Computed values

| crystal | symmetry | system | method | result |
|---|---|---|---|---|
| CaLi5 | P6/mmm | - | PBE | volume per atom 24.3 A^3/atom |
| Hf2VCN2 | P3m1 | constrained to the Ti2VCN2 lattice | PBE | N(E) within ~0.2 eV of EF 0.341 states/eV per atom; direction-averaged ωp 5.460 eV; unscreened plasma energy in the basal plane 5.519 eV; Drude ħω_p (c-axis component) 5.342 eV; orientationally averaged ρλ figure of merit 9.883 10⁻¹⁶ Ω m²; in-plane ρλ product 9.183 10⁻¹⁶ Ω m² |
| tin monoxide | - | freestanding sheet, biaxial strain ε∥ = +2% | PBEsol | energy relative to the unstrained structure 5.898 meV atom⁻¹; average in-plane stress (tensile positive) 1.410 N/m |
| CuInAsCl | I2_12_12_1 | +1% equibiaxial strain in (100) | PBEsol | d_max from Cu to its first coordination shell 2.426 angstrom; out-of-plane strain normal to (100) -1.273 % |